Task: estimate the DFT-r2SCAN result for Ba3CaAm2O9 (space group P-3m1).
Answer: ΔEf -2.96 eV atom⁻¹

Q: What does DFT-r2SCAN give for NbRh2Au (space group P4/mmm)?
A: The ΔEf is -0.38 eV atom⁻¹.

Task: estimate the r2SCAN+rVV10 result for monoclinic Sr3Sc2Bi4 (space group #12).
Answer: ΔEf -0.92 eV atom⁻¹

Task: estimate the DFT-r2SCAN result for cubic perovskite lithium strontium hydride.
Answer: ΔEf -0.61 eV atom⁻¹

Task: estimate the DFT-r2SCAN result for Rb3AlF7 (space group P4/mbm).
Answer: ΔEf -3.06 eV atom⁻¹

Q: What does DFT-r2SCAN give for MgMn2S4 (space group I41/amd)?
A: The ΔEf is -1.07 eV atom⁻¹.

Q: What does DFT-r2SCAN give for orthorhombic Y4SbS3 (space group #65)?
A: The ΔEf is -2.00 eV atom⁻¹.

Task: estimate the DFT-r2SCAN result for cubic TiCuAuIn (space group #216).
Answer: ΔEf -0.23 eV atom⁻¹

Task: estimate the DFT-r2SCAN result for tetragonal MnAu4Sn (space group #123).
Answer: ΔEf -0.14 eV atom⁻¹

Q: What does DFT-r2SCAN give for TaNb2Ir3 (space group P4/mmm)?
A: The ΔEf is -0.61 eV atom⁻¹.

Task: estimate the DFT-r2SCAN result for monoclinic VAuGa (space group #11).
Answer: ΔEf -0.25 eV atom⁻¹

Q: What does DFT-r2SCAN give for monoclinic Y2Co2Al (space group #15)?
A: The ΔEf is -0.26 eV atom⁻¹.

Q: What does r2SCAN+U give for rhombohedral Ce(HCO2)3 (cerous formate) (space group #160)?
A: The ΔEf is -1.62 eV atom⁻¹.

Q: What does r2SCAN+U give for CoCr3(PO4)4 (space group Pm)?
A: The ΔEf is -2.31 eV atom⁻¹.

Q: What does r2SCAN+rVV10 give for monoclinic K2BaThTe4 (space group #10)?
A: The ΔEf is -1.61 eV atom⁻¹.

Q: What does DFT-r2SCAN give for triclinic Ba13Ca2 (space group #2)?
A: The ΔEf is -0.01 eV atom⁻¹.